Computed values

Compound & Symmetry & Method & Density of states within about 0.2 eV of the Fermi level [states/eV per atom] \\
\hline
Ga2AlN2As & P3m1 & DFT (r2SCAN) & 0.130 \\
Au₂CuIn & Pmmn, orthorhombic & HISS & 0.259 \\